First-principles data

formula	system	theory	remark	gallium 2p3/2 ionisation energy referred to the adsorbate-free surface's vacuum level after calibration against a single measured line [eV]
clean GaAs(110) slab	surface Ga atom (bonded to 3 As, and to O of the adsorbate; 0.5 Å below the adsorbate-free surface's top heavy atom; one of 2 alike) beside intact adsorbed MoO2Cl2, coverage 0.74 per nm²	HSE06 ΔSCF on r2SCAN+rVV10 geometries	its lab check passed, but had no case like this; its calibration, in a metal, may not carry over	1121.96